crystal, symmetry, case, functional, remark, result, measured
BaZn2O3, #36, temperature: 300, HSE06 hybrid DFT, -, "κ_ph at room temperature along the most thermally conductive direction, from the BTE at the HSE06 level 3.89 W/m-K; directionally averaged lattice thermal conductivity κ_L of the isotopically pure crystal at room temperature from the HSE06 phonon BTE 3.40 W/m-K; relative weight of the four-phonon channel in the scattering of phonons that carry heat, from HSE06-based Boltzmann transport at room temperature 9.0 %; phonon mean free path at 50% cumulative lattice thermal conductivity at room temperature (BTE, HSE06) 42.5 nm; 300 K lattice thermal conductivity (LTC) along a from the Peierls–Boltzmann equation using HSE06 2.76 W/m-K; b-axis lattice thermal conductivity at room temperature (HSE06, phonon BTE) 3.46 W/m-K", -
LiMnVO4, #63, -, r2SCAN+U, -, total magnetic moment per atom 0.0 Bohr magnetons per atom, -
rock-salt lanthanum nitride, -, -, r2SCAN+rVV10, -, ΔE_f -1.6 eV atom⁻¹, formation enthalpy = -1.56 eV/atom (NaCl type)
Y4ZnTe3, #65, -, "r2SCAN+rVV10, for the best-conducting or the mean polarisation", above a zero of ε1 at 0.42 eV that is too damped to count, lowest plasmon energy for the most conductive or the average polarisation 15.38 eV, -
SrGa2As2O7, #155, -, r2SCAN meta-GGA, -, average volume per atom 16 A^3/atom, -
Ga4GeSb2Te, #121, "temperature: 600, carriers: electrons, doping: 19", r2SCAN meta-GGA, -, effective polar optical phonon energy ħω_po 23 meV; input longitudinal modulus for the AMSET calculation 98 GPa, -
Na2MgSiO4, #7, -, phonons at Γ and the response to a field (r2SCAN), -, ε_static as supplied to AMSET 5.3; effective polar optical phonon energy ħω_po 63 meV, -
lead-tin yellow type I (Pb2SnO4), #135, -, r2SCAN's bands fitted to HSE06's (with spin-orbit coupling), -, E_g of the adopted band structure in HSE06 with spin-orbit interaction 3.09 eV, -